Relaxed structures from a DFT study of Ru substituting for Co at the coincidence interface of Si-terminated CoSi2(111) with N-terminated WC-type TaN(0001)

They can include metastable forms and reference structures, such as a clean host or a free molecule. Learned potentials proposed many of the starting structures, and made any amorphous part.

A periodic cell (Co34N48RuSi70Ta36), relaxed in r2SCAN with the first 45 atoms held:
189
Lattice="9.3964 3.255 0 -7.5171 6.51 0 -0.7754 0.2275 25.0582" pbc="T T T"
Ta 1.243 6.477 20.294
Ta -1.62 7.061 20.345
Ta -4.402 7.584 20.32
Ta 0.317 9.251 20.282
Ta 0.34 1.654 20.4
Ta -2.516 2.176 20.389
Ta 5.021 3.206 20.403
Ta 2.19 3.766 20.399
Ta -0.641 4.386 20.411
Ta -3.502 4.877 20.402
Ta -6.312 5.417 20.385
Ta 4.037 5.917 20.4
N -1.221 1.073 21.616
N 5.325 4.849 21.649
N 1.466 8.096 21.562
N -2.223 3.815 21.657
N -5.101 4.271 21.656
N -0.349 6.086 21.668
N -5.903 7.038 21.727
N -1.121 8.677 21.718
N 3.455 2.626 21.77
N 0.604 3.313 21.799
N 2.375 5.402 21.755
N -3.159 6.54 21.75
Si 0.085 7.573 22.545
Si -4.241 7.507 22.83
Si 1.646 4.193 22.98
Si -0.588 0.895 23.198
Si -2.207 4.074 23.346
Si 5.314 4.475 23.313
Si 3.679 7.435 23.266
Co -2.213 6.383 23.612
Co -6.064 6.495 23.664
Co 6.92 2.899 23.793
Co 3.489 3.047 23.754
Co 1.75 6.306 23.801
Co -0.223 3.015 23.899
Co -4.011 3.235 24.411
Si -0.274 5.268 24.539
Si -4.089 5.486 24.519
Si 1.522 8.485 24.531
Si -2.158 1.924 24.7
Si 1.625 2.029 24.684
Si 3.479 5.184 24.723
Si -2.314 8.387 24.719
Si -5.22 6.022 0.989
Si -1.389 5.989 0.981
Si 2.34 6.002 1.031
Si 0.408 9.209 1.045
Si 0.472 2.731 1.107
Si 4.208 2.746 1.091
Si 6.069 5.869 1.446
Co -3.304 4.858 1.686
Co 0.452 4.915 1.775
Co 2.317 8.167 1.759
Co -1.399 1.586 1.894
Co 2.353 1.62 1.857
Co 4.161 4.87 1.926
Co -1.461 8.108 1.87
Si 0.484 0.528 2.638
Si -1.396 3.811 2.603
Si 2.286 3.786 2.623
Si -3.321 7 2.624
Si 0.451 7.058 2.603
Si 4.168 7.085 2.621
Si 6.082 3.728 2.683
Si 2.325 1.569 4.149
Si -3.319 4.824 4.081
Si 0.451 4.838 4.106
Si 2.326 8.105 4.099
Si -1.433 1.539 4.186
Si 4.193 4.819 4.198
Si -1.438 8.061 4.163
Co 0.461 0.477 4.94
Co -1.426 3.728 4.879
Co 2.312 3.733 4.902
Co -3.338 6.973 4.914
Co 0.477 6.996 4.902
Co 4.186 7.01 4.913
Co 6.064 3.716 4.954
Si -1.42 5.902 5.59
Si 6.078 5.906 5.644
Si 0.446 2.636 5.689
Si 4.192 2.633 5.711
Si -5.205 5.888 5.736
Si 2.323 5.9 5.703
Si 0.445 9.154 5.672
Si 2.321 3.697 7.125
Si 0.435 0.43 7.205
Si -1.387 3.669 7.15
Si 6.068 3.662 7.218
Si 4.164 6.914 7.195
Si -3.328 6.979 7.173
Si 0.479 6.978 7.187
Co 6.113 5.835 7.944
Co -1.432 5.92 7.861
Co 0.443 9.133 7.98
Co 0.5 2.605 8.057
Co 4.16 2.629 8.098
Co -5.209 5.792 8.132
Co 2.318 5.777 8.083
Si -3.246 4.745 8.398
Si 2.327 1.437 8.581
Si 0.335 4.805 8.63
Si -1.434 8.043 8.748
Si -1.431 1.55 8.772
Si 4.278 4.823 8.767
Si 2.229 7.971 8.82
Ru 2.374 3.581 9.896
Si -1.55 5.824 10.117
Si 6.008 5.878 10.217
Si 0.341 9.232 10.205
Si 0.637 1.955 10.347
Si 4.412 2.618 10.44
Si 2.251 5.912 10.364
Si -5.693 6.068 10.377
Co -3.694 5.007 10.484
Co 0.079 4.309 10.8
Co -1.459 1.584 11.125
Co -1.33 7.997 11.097
Co 4.245 4.934 11.249
Co 1.867 7.918 11.222
Si -1.958 3.871 11.608
Si -3.288 6.839 11.609
Si 4.113 7.195 11.637
Si 0.175 6.372 11.692
Si 6.145 3.706 12.015
Si 2.154 3.724 12.279
Si -7.449 6.645 12.283
N -1.214 1.093 13.142
N 5.31 4.817 13.127
N -1.255 8.795 13.116
N -6.068 7.064 13.239
N 1.587 8.264 13.178
N 3.303 2.774 13.287
N 0.698 3.322 13.271
N -2.194 3.852 13.287
N -5.043 4.315 13.289
N 2.459 5.281 13.26
N -0.288 6.027 13.294
N -3.169 6.542 13.27
Ta -2.517 2.184 14.513
Ta 4.944 3.247 14.541
Ta -0.625 4.382 14.546
Ta -3.47 4.897 14.548
Ta 4.062 5.932 14.527
Ta 1.285 6.554 14.524
Ta -1.582 7.102 14.514
Ta -4.452 7.619 14.516
Ta 0.283 9.243 14.529
Ta 0.288 1.702 14.575
Ta -6.26 5.434 14.572
Ta 2.169 3.814 14.734
N -1.277 1.113 16.021
N -2.212 3.81 16.013
N -5.024 4.331 16.024
N 5.309 4.883 16.018
N -0.322 5.995 16.003
N -3.155 6.528 16.001
N -5.981 7.075 16.035
N 1.555 8.156 16.014
N -1.276 8.697 16.003
N 3.432 2.706 16.07
N 0.587 3.28 16.088
N 2.506 5.456 16.063
Ta 1.236 6.523 17.44
Ta -1.589 7.061 17.433
Ta 0.295 9.239 17.429
Ta 0.289 1.642 17.478
Ta -2.526 2.185 17.459
Ta 4.999 3.262 17.465
Ta 2.175 3.805 17.514
Ta -0.657 4.357 17.473
Ta -3.467 4.886 17.46
Ta -6.28 5.431 17.457
Ta 4.064 5.972 17.472
Ta -4.405 7.594 17.452
N 1.551 8.142 18.847
N -1.261 1.111 18.884
N 3.443 2.71 18.907
N 0.603 3.275 18.928
N -2.216 3.815 18.919
N -5.043 4.335 18.912
N 5.313 4.873 18.915
N 2.495 5.417 18.897
N -0.343 5.983 18.871
N -3.156 6.502 18.881
N -5.979 7.051 18.897
N -1.268 8.68 18.868

A periodic cell (Co34N48RuSi70Ta36), relaxed in r2SCAN with the first 45 atoms held:
189
Lattice="9.3964 3.255 0 -7.5171 6.51 0 -0.7754 0.2275 25.0582" pbc="T T T"
Ta 1.243 6.477 20.294
Ta -1.62 7.061 20.345
Ta -4.402 7.584 20.32
Ta 0.317 9.251 20.282
Ta 0.34 1.654 20.4
Ta -2.516 2.176 20.389
Ta 5.021 3.206 20.403
Ta 2.19 3.766 20.399
Ta -0.641 4.386 20.411
Ta -3.502 4.877 20.402
Ta -6.312 5.417 20.385
Ta 4.037 5.917 20.4
N -1.221 1.073 21.616
N 5.325 4.849 21.649
N 1.466 8.096 21.562
N -2.223 3.815 21.657
N -5.101 4.271 21.656
N -0.349 6.086 21.668
N -5.903 7.038 21.727
N -1.121 8.677 21.718
N 3.455 2.626 21.77
N 0.604 3.313 21.799
N 2.375 5.402 21.755
N -3.159 6.54 21.75
Si 0.085 7.573 22.545
Si -4.241 7.507 22.83
Si 1.646 4.193 22.98
Si -0.588 0.895 23.198
Si -2.207 4.074 23.346
Si 5.314 4.475 23.313
Si 3.679 7.435 23.266
Co -2.213 6.383 23.612
Co -6.064 6.495 23.664
Co 6.92 2.899 23.793
Co 3.489 3.047 23.754
Co 1.75 6.306 23.801
Co -0.223 3.015 23.899
Co -4.011 3.235 24.411
Si -0.274 5.268 24.539
Si -4.089 5.486 24.519
Si 1.522 8.485 24.531
Si -2.158 1.924 24.7
Si 1.625 2.029 24.684
Si 3.479 5.184 24.723
Si -2.314 8.387 24.719
Si -5.237 6.026 0.987
Si -1.409 5.995 0.985
Si 2.318 6.006 1.032
Si 0.388 9.216 1.05
Si 0.449 2.737 1.108
Si 4.187 2.75 1.094
Si 6.032 5.877 1.449
Co -3.326 4.866 1.69
Co 0.425 4.919 1.78
Co 2.298 8.174 1.764
Co -1.431 1.597 1.896
Co 2.324 1.623 1.861
Co 4.129 4.871 1.933
Co -1.486 8.117 1.873
Si 0.448 0.536 2.643
Si -1.431 3.815 2.621
Si 2.254 3.789 2.633
Si -3.348 7.007 2.623
Si 0.425 7.068 2.598
Si 4.14 7.089 2.629
Si 6.048 3.737 2.702
Si -3.368 4.831 4.088
Si 0.39 4.844 4.112
Si 2.283 8.117 4.108
Si -1.495 1.556 4.193
Si 2.266 1.582 4.155
Si 4.131 4.824 4.206
Si -1.492 8.086 4.171
Co -1.491 3.733 4.911
Co 2.243 3.739 4.915
Co -3.393 6.987 4.91
Co 0.427 7.013 4.889
Co 4.144 7.01 4.922
Co 0.393 0.496 4.955
Co 6.003 3.744 4.988
Si -1.474 5.926 5.585
Si 0.38 2.647 5.721
Si 4.124 2.646 5.717
Si -5.272 5.905 5.716
Si 2.264 5.91 5.698
Si 6.02 5.916 5.72
Si 0.384 9.166 5.687
Si 2.225 3.689 7.141
Si 0.346 0.46 7.24
Si -1.474 3.678 7.181
Si 4.084 6.924 7.198
Si -3.453 7.022 7.178
Si 0.407 6.998 7.169
Si 5.982 3.701 7.251
Co -1.514 5.964 7.842
Co 0.347 9.137 7.996
Co 0.41 2.622 8.117
Co 4.037 2.607 8.093
Co -5.333 5.796 8.078
Co 2.242 5.795 8.061
Co 6.014 5.91 8.097
Si -3.328 4.869 8.356
Si 0.253 4.858 8.588
Si 4.176 4.784 8.697
Si 2.215 1.39 8.834
Si -1.519 1.507 8.839
Si 2.15 7.987 8.806
Si -1.545 8.057 8.765
Ru 2.337 3.693 9.883
Si -1.643 5.825 10.128
Si 0.277 9.072 10.247
Si -5.56 5.849 10.342
Si 2.033 5.94 10.345
Si 0.249 2.334 10.428
Si 4.134 2.373 10.419
Si 5.909 5.603 10.365
Co -3.615 4.602 10.457
Co 0.121 4.584 10.768
Co -1.545 8.027 11.137
Co -1.608 1.363 11.211
Co 1.985 7.923 11.196
Co 2.183 1.347 11.27
Si -1.832 3.704 11.573
Si -3.45 6.595 11.589
Si 0.08 6.62 11.69
Si 4.061 7.052 11.684
Si 5.863 3.666 12.012
Si -7.453 6.639 12.246
Si 2.182 3.842 12.274
N -6.027 7.113 13.149
N -1.277 8.784 13.14
N -1.191 1.076 13.155
N 5.337 4.803 13.238
N 1.616 8.27 13.154
N 3.328 2.817 13.261
N 0.733 3.364 13.272
N -2.148 3.825 13.255
N -5.016 4.314 13.278
N 2.487 5.334 13.271
N -0.264 6.056 13.269
N -3.175 6.504 13.265
Ta -2.497 2.173 14.515
Ta -0.605 4.389 14.53
Ta -3.443 4.881 14.536
Ta -6.24 5.441 14.55
Ta 4.081 5.934 14.529
Ta 1.294 6.55 14.529
Ta -1.581 7.093 14.507
Ta -4.429 7.624 14.511
Ta 0.3 9.236 14.519
Ta 0.313 1.707 14.551
Ta 4.96 3.237 14.575
Ta 2.181 3.823 14.731
N -1.26 1.108 16.011
N -2.194 3.804 16.009
N -5.014 4.335 16.017
N 5.322 4.881 16.028
N -0.313 5.996 16.001
N -3.147 6.521 15.994
N -5.965 7.078 16.02
N 1.57 8.16 16.005
N -1.265 8.688 16.008
N 3.437 2.702 16.073
N 0.601 3.28 16.079
N 2.516 5.459 16.068
Ta -6.271 5.432 17.449
Ta 1.243 6.525 17.438
Ta -1.582 7.058 17.431
Ta -4.398 7.591 17.448
Ta 0.305 9.238 17.425
Ta 0.298 1.641 17.47
Ta -2.515 2.184 17.459
Ta 5.006 3.26 17.472
Ta 2.183 3.805 17.513
Ta -0.648 4.356 17.468
Ta -3.458 4.884 17.456
Ta 4.071 5.974 17.475
N 1.557 8.143 18.845
N -1.254 1.11 18.882
N 3.446 2.708 18.908
N 0.608 3.273 18.925
N -2.211 3.814 18.918
N -5.039 4.336 18.91
N 5.318 4.873 18.916
N 2.499 5.418 18.897
N -0.339 5.981 18.869
N -3.153 6.5 18.88
N -5.975 7.051 18.894
N -1.262 8.678 18.867

A periodic cell (Co34N48RuSi70Ta36), relaxed in r2SCAN with the first 45 atoms held:
189
Lattice="9.3964 3.255 0 -7.5171 6.51 0 -0.7754 0.2275 25.0582" pbc="T T T"
Ta 1.243 6.477 20.294
Ta -1.62 7.061 20.345
Ta -4.402 7.584 20.32
Ta 0.317 9.251 20.282
Ta 0.34 1.654 20.4
Ta -2.516 2.176 20.389
Ta 5.021 3.206 20.403
Ta 2.19 3.766 20.399
Ta -0.641 4.386 20.411
Ta -3.502 4.877 20.402
Ta -6.312 5.417 20.385
Ta 4.037 5.917 20.4
N -1.221 1.073 21.616
N 5.325 4.849 21.649
N 1.466 8.096 21.562
N -2.223 3.815 21.657
N -5.101 4.271 21.656
N -0.349 6.086 21.668
N -5.903 7.038 21.727
N -1.121 8.677 21.718
N 3.455 2.626 21.77
N 0.604 3.313 21.799
N 2.375 5.402 21.755
N -3.159 6.54 21.75
Si 0.085 7.573 22.545
Si -4.241 7.507 22.83
Si 1.646 4.193 22.98
Si -0.588 0.895 23.198
Si -2.207 4.074 23.346
Si 5.314 4.475 23.313
Si 3.679 7.435 23.266
Co -2.213 6.383 23.612
Co -6.064 6.495 23.664
Co 6.92 2.899 23.793
Co 3.489 3.047 23.754
Co 1.75 6.306 23.801
Co -0.223 3.015 23.899
Co -4.011 3.235 24.411
Si -0.274 5.268 24.539
Si -4.089 5.486 24.519
Si 1.522 8.485 24.531
Si -2.158 1.924 24.7
Si 1.625 2.029 24.684
Si 3.479 5.184 24.723
Si -2.314 8.387 24.719
Si -5.235 6.029 0.991
Si -1.406 5.997 0.987
Si 2.321 6.01 1.033
Si 0.455 2.738 1.111
Si 4.191 2.752 1.095
Si 0.388 9.217 1.05
Si 6.038 5.883 1.452
Co -3.325 4.872 1.695
Co 0.431 4.922 1.778
Co 2.296 8.178 1.765
Co -1.427 1.599 1.899
Co 2.333 1.626 1.866
Co 4.135 4.877 1.934
Co -1.483 8.118 1.878
Si 0.456 0.541 2.643
Si -1.424 3.823 2.62
Si 2.259 3.793 2.633
Si -3.344 7.012 2.647
Si 0.426 7.068 2.614
Si 4.143 7.098 2.63
Si 6.051 3.74 2.701
Si -3.357 4.844 4.097
Si 0.402 4.859 4.113
Si 2.282 8.124 4.112
Si -1.492 1.568 4.197
Si 2.284 1.583 4.166
Si 4.142 4.833 4.21
Si -1.48 8.079 4.179
Co 0.399 0.505 4.947
Co 2.255 3.75 4.912
Co -1.473 3.755 4.9
Co -3.37 6.993 4.945
Co 0.43 7.013 4.914
Co 4.145 7.024 4.92
Co 6.006 3.735 4.983
Si 0.387 2.658 5.724
Si 4.126 2.651 5.738
Si -5.257 5.92 5.72
Si -1.466 5.925 5.656
Si 2.275 5.918 5.712
Si 6.032 5.926 5.679
Si 0.394 9.173 5.686
Si 2.242 3.707 7.135
Si 0.356 0.477 7.231
Si -1.465 3.704 7.174
Si 4.11 6.94 7.208
Si -3.417 7.019 7.229
Si 0.415 6.996 7.194
Si 5.978 3.695 7.254
Co -1.487 5.931 7.952
Co 6.057 5.884 7.989
Co 0.356 9.146 7.99
Co 0.415 2.632 8.106
Co 4.031 2.663 8.14
Co -5.314 5.84 8.056
Co 2.263 5.803 8.082
Si -3.362 4.811 8.453
Si 0.306 4.832 8.629
Si 2.233 1.416 8.847
Si -1.501 1.527 8.8
Si 4.221 4.847 8.786
Si 2.186 8.02 8.8
Si -1.545 8.083 8.794
Ru 2.114 3.707 9.916
Si -1.52 5.87 10.206
Si 0.296 9.158 10.232
Si 6.005 5.775 10.274
Si -5.487 5.879 10.348
Si 0.255 2.421 10.421
Si 4.2 2.572 10.446
Si 2.305 5.991 10.353
Co -3.459 4.79 10.597
Co 4.165 4.87 11.137
Co -1.466 8.042 11.131
Co -1.537 1.47 11.188
Co 1.966 7.96 11.183
Co 2.219 1.415 11.322
Si -1.763 3.722 11.607
Si -3.369 6.79 11.6
Si 4.17 7.1 11.638
Si 0.178 6.574 11.662
Si 6.005 3.688 11.984
Si -7.446 6.648 12.247
Si 2.11 3.813 12.291
N -6.028 7.12 13.145
N 1.612 8.269 13.147
N -1.274 8.786 13.111
N -1.189 1.081 13.153
N 5.307 4.796 13.179
N -0.24 6.02 13.225
N 3.289 2.793 13.266
N 0.705 3.347 13.301
N -2.149 3.826 13.262
N -5.018 4.298 13.274
N 2.46 5.308 13.281
N -3.165 6.524 13.269
Ta -2.504 2.174 14.506
Ta 4.951 3.232 14.549
Ta -0.609 4.388 14.534
Ta -3.445 4.887 14.531
Ta -6.238 5.436 14.541
Ta 4.071 5.93 14.534
Ta 1.293 6.559 14.521
Ta -1.568 7.091 14.489
Ta -4.429 7.613 14.52
Ta 0.298 9.239 14.512
Ta 0.307 1.699 14.567
Ta 2.179 3.811 14.743
N -1.267 1.107 16.01
N -2.198 3.804 16.006
N -5.014 4.333 16.012
N 5.318 4.878 16.017
N -0.311 5.995 15.992
N -3.142 6.52 15.991
N -5.967 7.073 16.023
N 1.57 8.161 16
N -1.266 8.688 15.994
N 3.44 2.7 16.074
N 0.596 3.275 16.085
N 2.513 5.455 16.066
Ta -6.272 5.43 17.447
Ta 1.242 6.524 17.435
Ta -1.581 7.058 17.426
Ta -4.397 7.59 17.45
Ta 0.302 9.236 17.422
Ta 0.296 1.638 17.474
Ta -2.518 2.182 17.456
Ta 5.006 3.259 17.465
Ta 2.182 3.803 17.517
Ta -0.65 4.355 17.469
Ta -3.459 4.883 17.454
Ta 4.07 5.971 17.472
N 1.556 8.142 18.843
N -1.256 1.109 18.881
N 3.447 2.708 18.907
N 0.607 3.272 18.926
N -2.212 3.813 18.916
N -5.039 4.335 18.909
N 5.317 4.871 18.914
N 2.498 5.418 18.896
N -0.339 5.982 18.867
N -3.152 6.499 18.878
N -5.975 7.049 18.895
N -1.263 8.678 18.864

A periodic cell (Co34N48RuSi70Ta36), relaxed in r2SCAN with the first 45 atoms held:
189
Lattice="9.3964 3.255 0 -7.5171 6.51 0 -0.7754 0.2275 25.0582" pbc="T T T"
Ta 1.243 6.477 20.294
Ta -1.62 7.061 20.345
Ta -4.402 7.584 20.32
Ta 0.317 9.251 20.282
Ta 0.34 1.654 20.4
Ta -2.516 2.176 20.389
Ta 5.021 3.206 20.403
Ta 2.19 3.766 20.399
Ta -0.641 4.386 20.411
Ta -3.502 4.877 20.402
Ta -6.312 5.417 20.385
Ta 4.037 5.917 20.4
N -1.221 1.073 21.616
N 5.325 4.849 21.649
N 1.466 8.096 21.562
N -2.223 3.815 21.657
N -5.101 4.271 21.656
N -0.349 6.086 21.668
N -5.903 7.038 21.727
N -1.121 8.677 21.718
N 3.455 2.626 21.77
N 0.604 3.313 21.799
N 2.375 5.402 21.755
N -3.159 6.54 21.75
Si 0.085 7.573 22.545
Si -4.241 7.507 22.83
Si 1.646 4.193 22.98
Si -0.588 0.895 23.198
Si -2.207 4.074 23.346
Si 5.314 4.475 23.313
Si 3.679 7.435 23.266
Co -2.213 6.383 23.612
Co -6.064 6.495 23.664
Co 6.92 2.899 23.793
Co 3.489 3.047 23.754
Co 1.75 6.306 23.801
Co -0.223 3.015 23.899
Co -4.011 3.235 24.411
Si -0.274 5.268 24.539
Si -4.089 5.486 24.519
Si 1.522 8.485 24.531
Si -2.158 1.924 24.7
Si 1.625 2.029 24.684
Si 3.479 5.184 24.723
Si -2.314 8.387 24.719
Si -5.214 6.044 1
Si -1.381 5.995 0.988
Si 2.343 6.024 1.036
Si 0.414 9.226 1.049
Si 0.484 2.751 1.115
Si 4.21 2.762 1.093
Si 6.073 5.9 1.455
Co -3.298 4.883 1.704
Co 0.467 4.929 1.793
Co 2.32 8.191 1.774
Co -1.39 1.611 1.895
Co 2.365 1.645 1.88
Co 4.16 4.89 1.93
Co -1.455 8.116 1.871
Si 6.086 3.748 2.648
Si -1.387 3.831 2.633
Si 0.459 7.075 2.625
Si 4.17 7.109 2.641
Si 0.495 0.559 2.662
Si 2.296 3.807 2.685
Si -3.311 7.023 2.658
Si -3.3 4.871 4.108
Si 0.464 4.878 4.137
Si 2.324 8.142 4.125
Si -1.406 1.596 4.191
Si 2.348 1.617 4.186
Si 4.185 4.872 4.21
Si -1.429 8.095 4.167
Co -1.407 3.779 4.916
Co 6.077 3.755 4.888
Co 0.464 7.035 4.933
Co 4.192 7.069 4.939
Co 0.479 0.527 4.977
Co 2.323 3.784 5
Co -3.297 7.018 4.964
Si 6.087 5.938 5.631
Si 4.201 2.685 5.741
Si -1.409 5.937 5.716
Si 2.314 5.953 5.748
Si 0.466 9.197 5.682
Si 0.477 2.69 5.761
Si -5.173 5.958 5.751
Si 6.097 3.689 7.096
Si -1.357 3.704 7.179
Si 0.427 7.013 7.221
Si 4.137 6.994 7.209
Si -3.278 7.067 7.244
Si 0.499 0.49 7.254
Si 2.341 3.779 7.288
Co 6.069 5.797 7.917
Co 0.433 9.18 7.999
Co 4.28 2.717 8.138
Co -1.419 5.853 8.075
Co -5.118 5.971 8.136
Co 2.254 5.968 8.117
Co 0.511 2.673 8.17
Si -3.292 4.699 8.323
Si -1.343 1.617 8.606
Si 4.103 4.925 8.778
Si -1.411 8.007 8.768
Si 2.365 8.127 8.813
Si 2.398 1.663 8.93
Si 0.474 4.824 8.944
Ru 6.273 3.894 9.805
Si -3.345 2.915 10.193
Si 0.531 9.002 10.21
Si 0.452 2.62 10.435
Co -3.36 5.117 10.408
Si -1.252 6.004 10.354
Si -5.341 6.144 10.401
Si 4.124 2.731 10.454
Si 2.281 5.988 10.459
Co 4.274 5.013 11.018
Co -1.351 8.121 11.085
Co 2.26 8.256 11.176
Co 2.411 1.652 11.536
Co 0.34 4.595 11.482
Si -1.805 3.96 11.622
Si -3.202 6.948 11.629
Si 4.302 7.26 11.58
Si 0.169 0.687 11.892
Si 0.438 7.097 12.015
Si 2.54 4.101 12.138
Si 6.476 3.837 12.223
N -1.305 0.996 12.982
N 5.345 4.821 13.134
N -6.092 7.141 13.145
N -1.271 8.771 13.097
N 3.28 2.796 13.195
N -0.228 6.031 13.221
N 1.5 8.058 13.156
N 0.633 3.403 13.277
N -2.2 3.834 13.27
N -5.004 4.295 13.265
N -3.155 6.54 13.28
N 2.505 5.364 13.377
Ta 0.255 1.693 14.533
Ta -2.516 2.196 14.528
Ta 4.96 3.236 14.52
Ta -0.636 4.38 14.547
Ta -3.477 4.907 14.535
Ta -6.297 5.428 14.484
Ta -1.585 7.088 14.51
Ta -4.465 7.622 14.505
Ta 0.306 9.218 14.515
Ta 4.085 5.942 14.551
Ta 1.283 6.498 14.603
Ta 2.144 3.796 14.682
N -1.28 1.1 16.008
N 3.423 2.697 16.042
N -2.219 3.806 16.012
N -5.038 4.342 16.003
N 5.314 4.873 16.018
N -0.332 5.984 16.025
N -3.162 6.526 15.99
N -5.991 7.067 15.989
N 1.557 8.155 16.001
N -1.277 8.687 15.993
N 0.578 3.266 16.061
N 2.507 5.425 16.079
Ta -6.283 5.429 17.435
Ta -1.593 7.057 17.433
Ta -4.412 7.59 17.438
Ta 0.294 9.234 17.422
Ta 0.285 1.634 17.461
Ta -2.528 2.179 17.46
Ta 4.995 3.255 17.456
Ta 2.173 3.794 17.501
Ta -0.66 4.349 17.475
Ta -3.474 4.884 17.456
Ta 4.061 5.967 17.474
Ta 1.235 6.516 17.453
N 1.553 8.143 18.844
N -1.261 1.108 18.88
N 3.441 2.706 18.901
N 0.603 3.268 18.922
N -2.22 3.812 18.918
N -5.047 4.335 18.906
N 5.312 4.868 18.914
N 2.495 5.408 18.897
N -0.346 5.979 18.873
N -3.161 6.501 18.877
N -5.981 7.048 18.888
N -1.27 8.679 18.863

A periodic cell (Co34N48RuSi70Ta36), relaxed in r2SCAN with the first 45 atoms held:
189
Lattice="9.3964 3.255 0 -7.5171 6.51 0 -0.7754 0.2275 25.0582" pbc="T T T"
Ta 1.243 6.477 20.294
Ta -1.62 7.061 20.345
Ta -4.402 7.584 20.32
Ta 0.317 9.251 20.282
Ta 0.34 1.654 20.4
Ta -2.516 2.176 20.389
Ta 5.021 3.206 20.403
Ta 2.19 3.766 20.399
Ta -0.641 4.386 20.411
Ta -3.502 4.877 20.402
Ta -6.312 5.417 20.385
Ta 4.037 5.917 20.4
N -1.221 1.073 21.616
N 5.325 4.849 21.649
N 1.466 8.096 21.562
N -2.223 3.815 21.657
N -5.101 4.271 21.656
N -0.349 6.086 21.668
N -5.903 7.038 21.727
N -1.121 8.677 21.718
N 3.455 2.626 21.77
N 0.604 3.313 21.799
N 2.375 5.402 21.755
N -3.159 6.54 21.75
Si 0.085 7.573 22.545
Si -4.241 7.507 22.83
Si 1.646 4.193 22.98
Si -0.588 0.895 23.198
Si -2.207 4.074 23.346
Si 5.314 4.475 23.313
Si 3.679 7.435 23.266
Co -2.213 6.383 23.612
Co -6.064 6.495 23.664
Co 6.92 2.899 23.793
Co 3.489 3.047 23.754
Co 1.75 6.306 23.801
Co -0.223 3.015 23.899
Co -4.011 3.235 24.411
Si -0.274 5.268 24.539
Si -4.089 5.486 24.519
Si 1.522 8.485 24.531
Si -2.158 1.924 24.7
Si 1.625 2.029 24.684
Si 3.479 5.184 24.723
Si -2.314 8.387 24.719
Si -5.259 5.989 0.991
Si -1.421 5.961 0.985
Si 2.294 5.962 1.036
Si 0.438 2.695 1.115
Si 4.169 2.712 1.099
Si 0.362 9.18 1.053
Si 5.997 5.824 1.44
Co -3.344 4.817 1.674
Co 0.405 4.872 1.792
Co 2.26 8.13 1.764
Co -1.455 1.56 1.895
Co 2.308 1.577 1.87
Co 4.095 4.822 1.945
Co -1.513 8.069 1.881
Si 0.419 0.485 2.635
Si -1.46 3.766 2.622
Si -3.374 6.943 2.64
Si 0.386 7.009 2.63
Si 4.106 7.049 2.589
Si 2.223 3.729 2.671
Si 6.019 3.684 2.693
Si -3.415 4.734 4.078
Si 0.335 4.749 4.136
Si 2.207 8.004 4.117
Si -1.541 1.465 4.199
Si 2.228 1.482 4.174
Si 4.071 4.701 4.221
Si -1.551 7.969 4.185
Co 0.34 0.382 4.932
Co -1.552 3.649 4.916
Co -3.434 6.852 4.935
Co 0.34 6.891 4.941
Co 4.081 6.899 4.86
Co 2.183 3.64 4.969
Co 5.954 3.631 4.96
Si 0.308 2.539 5.711
Si 4.065 2.516 5.702
Si -5.328 5.788 5.704
Si -1.548 5.793 5.722
Si 2.191 5.799 5.728
Si 5.961 5.806 5.689
Si 0.326 9.055 5.688
Si 4.03 6.804 7.109
Si 0.28 0.309 7.22
Si -1.587 3.535 7.207
Si 5.88 3.549 7.229
Si 2.137 3.559 7.24
Si -3.488 6.775 7.218
Si 0.279 6.816 7.241
Co 3.989 2.384 8.017
Co 0.28 2.461 8.035
Co -5.405 5.652 8.04
Co 5.875 5.728 8.021
Co 0.23 9.012 7.981
Co -1.585 5.698 8.07
Co 2.179 5.736 8.098
Si -3.45 4.652 8.625
Si 4.021 4.494 8.677
Si 2.126 1.326 8.82
Si -1.604 1.382 8.793
Si 0.269 4.588 8.838
Si -1.615 7.901 8.781
Si 2.015 7.937 8.763
Ru 4.091 6.804 9.745
Si 0.307 2.347 10.299
Si 3.96 2.364 10.324
Si 5.962 5.472 10.296
Si -1.647 5.657 10.315
Si -5.561 5.755 10.321
Si 0.207 9.029 10.261
Si 1.951 5.501 10.399
Co 3.951 4.511 10.906
Co 1.987 7.807 11.077
Co -1.599 7.895 11.059
Co 2.095 1.184 11.204
Co -1.573 1.343 11.189
Co 0.155 4.371 11.317
Si -1.933 3.605 11.604
Si -3.453 6.678 11.599
Si 0.149 6.68 11.659
Si 2.237 3.303 12.014
Si 5.828 3.629 11.989
Si 3.576 6.562 12.132
Si -7.44 6.595 12.199
N -1.167 1.093 13.132
N 0.756 3.396 13.148
N -6.022 7.124 13.143
N 1.644 8.281 13.108
N -1.3 8.787 13.121
N -0.218 6.08 13.224
N 3.376 2.822 13.311
N -2.196 3.82 13.263
N -5.004 4.31 13.274
N 5.356 4.828 13.259
N 2.628 5.562 13.292
N -3.179 6.526 13.265
Ta 0.326 1.726 14.521
Ta -2.465 2.184 14.525
Ta -0.582 4.407 14.495
Ta -3.437 4.898 14.533
Ta -6.223 5.465 14.545
Ta 1.298 6.59 14.54
Ta -1.574 7.104 14.486
Ta -4.419 7.641 14.52
Ta 0.31 9.252 14.495
Ta 4.979 3.261 14.587
Ta 2.21 3.909 14.619
Ta 4.147 5.971 14.646
N -1.24 1.119 16.003
N 0.628 3.311 16.027
N -2.178 3.824 16.002
N -4.998 4.367 16.044
N -0.306 6.005 15.983
N -3.136 6.539 15.992
N -5.955 7.098 16.012
N 1.581 8.183 16.005
N -1.252 8.697 15.999
N 3.431 2.74 16.052
N 5.354 4.885 16.064
N 2.527 5.477 16.069
Ta 1.249 6.537 17.437
Ta -1.573 7.069 17.425
Ta -4.391 7.611 17.443
Ta 0.314 9.25 17.42
Ta 0.311 1.659 17.454
Ta -2.498 2.195 17.465
Ta 5.013 3.268 17.475
Ta 2.188 3.82 17.486
Ta -0.634 4.367 17.452
Ta -3.445 4.899 17.461
Ta -6.264 5.45 17.453
Ta 4.081 5.984 17.499
N 1.561 8.151 18.844
N -1.244 1.116 18.879
N 3.445 2.718 18.903
N 0.616 3.281 18.915
N -2.201 3.821 18.916
N -5.034 4.347 18.915
N 5.327 4.876 18.921
N 2.499 5.421 18.895
N -0.335 5.987 18.864
N -3.148 6.51 18.877
N -5.971 7.062 18.891
N -1.257 8.683 18.865
